DFT results

## indium aluminum phosphide InAl3P4 (space group P-43m), rhodium-for-indium substitution (RhIn), alloy with an ordered atomic arrangement
HSE06 results
shortest Rh–P bond length, q = +2: 2.28 Å
off-center displacement of Rh (charge state +2): 0.02 Å
shortest Rh–P bond length, q = +1: 2.30 Å
off-center displacement of Rh (charge state +1): 0.08 Å
shortest Rh–P bond length, q = 0: 2.33 Å
off-center displacement of Rh (charge state 0): 0.01 Å